r2SCAN gives the Br(O) defect in cubic lanthanum oxide in Ia-3 a number of unpaired electrons per defect of charge +1 of 0.0 and a number of unpaired electrons per defect of charge 0 of 1.

r2SCAN gives an O atom (bonded to 2 Ga and 1 Zn at 1.81 to 1.97 Å) in amorphous gallium zinc oxide with an atomic Ga:Zn ratio of 1:1 (undefected host, quenched structure no. 8) (remark: such values missed their lab check; a learned potential made the glass) an electric quadrupole coupling constant C_Q of the O-17 nucleus of 4.88 MHz and an EFG tensor asymmetry of 0.68.